DFT results

When Lu2InSn3O6 (C2/m) (-3% biaxial strain in the (010) plane) is calculated with PBEsol (remark: doubtful), the strain energy per atom is 21.24 meV/atom. We ran PBEsol on Zr4C2SSe (P-6m2) and found that its elastic constant C33 is 324.6 GPa, its elastic constant C44 is 146.9 GPa, its isotropic Poisson ratio (VRH) is 0.221, its longitudinal sound velocity vl (polycrystalline) is 7.047 km/s, its polycrystalline shear wave velocity is 4.218 km/s and its ΘD (elastic) is 557.4 K. We ran HSE06 on CdZn2SeTe2 (P2) (+2.4% uniaxial strain along [010]) and found that its unit cell dimension a is 4.152 angstrom, its cell parameter along the b axis is 9.990 angstrom, its length of lattice vector c is 4.281 angstrom, its crystal density is 6.108 g/cm^3, its nearest-neighbor distance averaged over all atoms is 2.646 angstrom and its shortest Te–neighbor distance in the first coordination shell is 2.675 angstrom. When In2Al3P3Sb2 (R3m) is calculated with B3LYP, the theoretical E_gap is 0.83 eV.